Simulation summary

Neutral interstitial O in rhombohedral Au (No. 166) (27-atom cell) was studied in r2SCAN (remark: doubtful), where its density of states within about 0.4 eV of the Fermi energy equals 0.234 states/eV per atom. Within HSE06, a neutral vanadium vacancy defect (next to 1 Ti and 7 V) in rhombohedral V7Ti (No. 166) (32-atom cell) is found to have a density of states within about 0.4 eV of the Fermi energy of 1.052 states/eV per atom. the tetragonal ScBaP(101) surface (No. 129) (7.8 Å film) was studied in TASK, where its work function equals 1.93 eV. the rhombohedral ScKSe2(11-20) surface (No. 160) (13.8 Å film) was studied in mBEEF (remark: doubtful: it includes the strain energy of another functional's geometry), where its specific surface energy equals 0.49 J m⁻². Within PBEsol, C4N2H12Cl (P21/c) is found to have a bulk modulus K of 11 GPa. Within HSEsol, a (010) film of AlAg2F5 (about 14 Å thick (on the ordered crystal's own axes)) is found to have an electron affinity (EA) of 5.41 eV. The (11-20) surface of KZnP (P-6m2) (8.1 Å film) was studied in r²SCAN+rVV10, where its ionization energy equals 3.67 eV. CuAuLi8 (I41/a) was studied in MACE-MPA-0 (machine-learned potential), where its cell volume per atom equals 16.4 Å³ per atom. orthorhombic Cd2MgSSe2 (No. 44) was studied in PBEsol, where its me* equals 0.13 m_0. Within LDA, the (100) surface of MgZn2S2Te (Imm2) (4.0 Å film) is found to have an electron affinity (EA) of 3.35 eV. A neutral Pd vacancy defect in orthorhombic PdK2O2 (No. 36) (30-atom cell) was studied in PBEsol+DMFT, where its highest long-lived on-site d-electron moment in the paramagnetic (PM) phase equals 0.025 μ_B and its maximum instantaneous local moment of a d shell equals 0.829 μ_B. Within rVV10, ZrTi2SnS8 (P2/m) is found to have a density of states within about 0.4 eV of the Fermi energy of 0.164 states/eV per atom. Within r2SCAN, a neutral Y vacancy defect (next to 2 Ge, 1 S and 3 Se) in triclinic Y6Ge2Se3S (No. 2) (36-atom cell, from the pure elements) (remark: doubtful) is found to have an E_f of 3.13 eV. ScCo2 (P63/mmc) was studied in r2SCAN, where its a equals 4.847 Å, its lattice parameter c equals 8.125 Å, its calculated density equals 6.541 g cm⁻³, its avg. NN distance rNN equals 2.568 Å and its minimum interatomic distance equals 2.416 Å. Within r2SCAN, Sn substituting for Hf (next to 2 S and 4 Se) in a sheet of Hf2Zr3S7Se3 (1 in 4) is found to have an electron affinity (EA) of 5.54 eV. the tetragonal NiCo3Mn4(100) surface (No. 139) (10.0 Å film) was studied in HSE12, where its calculated band gap Eg equals 0.00 eV. A neutral Si vacancy defect (site 6 of 6) in monoclinic Sn3GeSi6 (No. 8) (30-atom cell, from the pure elements) was studied in r2SCAN, where its E_f equals 1.92 eV. the trigonal Zn3CdS2Te2(11-20) surface (No. 156) (4.1 Å film) was studied in HISS+SOC, where its calculated band gap Eg equals 3.61 eV. Within r2SCAN, S-site O (next to 1 In, 1 Mg and 2 Sc) in orthorhombic InScMgS4 (No. 74) (1 in 16) is found to have an a of 7.414 Å, a b lattice parameter of 7.496 Å, a lattice parameter c of 10.65 Å, a mean dopant–neighbour distance over the 4 closest atoms of 2.278 Å and a change in average atomic volume of -3.232 %. orthorhombic Ga4Ni2ScLu (No. 38) was studied in PBEsol, where its formation energy equals -0.69 eV per atom. Within r2SCAN, tetragonal FeSi2 (No. 136) is found to have a VRH shear modulus G of 78.88 GPa, an isotropic Young's modulus in the Voigt–Reuss–Hill (VRH) scheme of 200.9 GPa, an elastic constant C11 of 215.9 GPa, an elastic constant C12 of 189.5 GPa, an elastic constant C13 of 57.57 GPa and an elastic constant C33 of 294.1 GPa. In experiments on FeSi2 (Cmce), the Young's modulus is 205 GPa. monoclinic V2Ta2C3 (No. 12) was studied in PET-OMAD-S (machine-learned potential), where its bulk modulus K equals 237 GPa. zinc-blende BeO was studied in HSE06, where its calculated widest DOS gap near the Fermi level EF equals 8.696 eV and its calculated E_LUMO − E_HOMO equals 8.696 eV. In the lab, BeO (P63mc) shows a band gap of 10.59 eV (ground-state structure, not zinc-blende). Within r2SCAN, O-site Si in cubic SnO2 (No. 205) (1 in 16) is found to have a substitution energy of 6.10 eV.